First-principles data

Ba0.5Sr0.5Hf0.25Sn0.75O3/SrSn0.75Ti0.25O3 on SrSn0.75Ti0.25O3(001) by a dielectric-dependent hybrid + spin-orbit coupling -> valence band offset ΔE_v (positive if lower in SrSn0.75Ti0.25O3) -0.165 eV, theoretical bandgap of Ba0.5Sr0.5Hf0.25Sn0.75O3 5.158 eV, theoretical bandgap of SrSn0.75Ti0.25O3 5.160 eV